Computed values

cubic NaW<sub>2</sub>O<sub>6</sub> [Fm-3m]; WC; density of states within about 0.2 eV of the Fermi level 0.146 states/eV per atom
C15 NbCr<sub>2</sub> [Fd-3m], +1% biaxial strain in the (111) plane; r²SCAN; density of states within about 0.2 eV of the Fermi level 0.923 states/eV per atom
CeOTe, sheet; PW91 (remark: doubtful); density of states within about 0.2 eV of the Fermi level 0.839 states/eV per atom
FeCoB [Ima2]; GGA-PBEsol; density of states within about 0.2 eV of the Fermi level 0.725 states/eV per atom; spin polarisation near the Fermi level -23.94 %; largest spin moment on one atom 1.899 μB
A15 V<sub>3</sub>Ga [Pm-3n], +1.12% shear strain between [110] and [001]; GGA-PBEsol; density of states within about 0.2 eV of the Fermi level 1.817 states/eV per atom; energy relative to the unstrained cell 0.097 meV/atom; shear stress 0.216 GPa
Zr3MoN4 [Cmmm], at 6 GPa; PBE+rVV10L; density of states within about 0.2 eV of the Fermi level 0.311 states/eV per atom
WNbSSe<sub>3</sub>, ultrathin sheet; r²SCAN; density of states within about 0.2 eV of the Fermi level 0.577 states/eV per atom
orthorhombic Zn<sub>4</sub>S<sub>3</sub>Se [Imm2]; rev-vdW-DF2; density of states within about 0.2 eV of the Fermi level 0.090 states/eV per atom
GeSSe [P3m1], -1% uniaxial strain along [11-20]; r²SCAN+rVV10; density of states within about 0.2 eV of the Fermi level 0.166 states/eV per atom
CdZnTe2 [R-3m], on the lattice of PbZnTe2; vdW-DF-cx; density of states within about 0.2 eV of the Fermi level 0.482 states/eV per atom; mean Fermi velocity 4.675 10⁵ m/s
rhombohedral TiNbCSi [R3m]; r²SCAN; density of states within about 0.2 eV of the Fermi level 0.590 states/eV per atom; mean Fermi velocity 4.151 10⁵ m/s
1T-TaS<sub>2</sub>, at 8 GPa; DFT-LDA; density of states within about 0.2 eV of the Fermi level 0.394 states/eV per atom; mean Fermi velocity 6.579 10⁵ m/s